pure-silica chabazite (SiO₂) in R3̄m, rhombohedral, (0001) slab; r²SCAN; surface energy per unit area: 0.67 J m-2; vs experiment: SiO2 (amorphous): mean surface energy 0.259 J/m² (296 K, heat of solution)
BaCoGa₆ (201) surface in P4/mmm, tetragonal; r²SCAN; surface energy per unit area: 0.92 J m-2
CaInN (101̄0) surface in P6₃mc, hexagonal, a different cut; r²SCAN (remark: may be polar); surface energy per unit area: 1.16 J m-2
MgNiIr₄Zn₂ (010) surface in Pmn2₁, orthorhombic, spin-unpolarized; r²SCAN; surface energy per unit area: 1.70 J m-2
RhBi₄ (011) surface in Fddd, orthorhombic; r2SCAN+rVV10; surface energy per unit area: 0.47 J m-2
HgSnBi₂ (010) surface in Pmmn, orthorhombic; r2SCAN+rVV10; surface energy per unit area: 0.50 J m-2
Ag₃NbS₄ (100) surface in P4̄3m, cubic; r2SCAN+rVV10; surface energy per unit area: 0.44 J m-2
Ca₃ScAlSiS₈ (101̄) surface in P2₁/c, monoclinic; r²SCAN (remark: perhaps lowered by a distortion); surface energy per unit area: 0.50 J m-2